With DFT (r2SCAN), we obtain for CeCo3B2 (space group P6/mmm) a magnetization M of 0.0 μB/atom.